compound  symmetry  case  method  remark  result
epi-Si0.5Ge0.5 on (001) Si with no strain relaxation  -  Ge atom (bonded to 2 Si at 2.40 to 2.41 Å and 1 Ge at 2.58 Å; 2.1 Å from the defect's centre; 2.2 Å into the Si0.5Ge0.5 from the interface) at a Ge vacancy (charge 0; 0.7 Å into the Si0.5Ge0.5 from the interface) in a stack  PBEsol ΔSCF on HSE06 geometries  atoms' shifts narrowly missed their lab check; one small model of the interface; includes a wider rearrangement of the stack; atoms move off their sites  XPS binding-energy shift of Ge 2p from the same atom's defect-free value -0.20 eV; Ge 2p binding-energy shift excluding final-state screening, vs. the same atom with no defect 0.07 eV; final-state component of the Ge 2p CLS vs. the same atom in the defect-free cell -0.27 eV
diamond-cubic Ge  Fd-3m  N on Ge's site next to Sb on Ge's site, at the measured lattice, charge 0, atom: Ge with 1 N at 1.94 Å and 3 Ge at 2.44 to 2.53 Å, 1.9 Å from the defect  PBEsol ΔSCF on r²SCAN geometries  such values missed their lab check; one k-point can split like atoms by about 0.3 eV  Ge 2p core-level shift relative to the perfect crystal 0.39 eV